DFT results

| crystal | method | remark | thermochemical threshold at 0 K [eV] |
|---|---|---|---|
| CO⁺ + RuI(CO) + 2e⁻ fragmentation channel of gas-phase RuI(CO)₂ under electron impact | CCSD(T)//ωB97X-D3(BJ) | not checked against measurements; a ground state's spin is unsure | 16.08 |
| Co(CO) + F⁺ + 2e⁻ channel in the electron ionization of gas-phase CoF(CO) | CCSD(T)//ωB97X-D3(BJ) | not checked against measurements | 22.89 |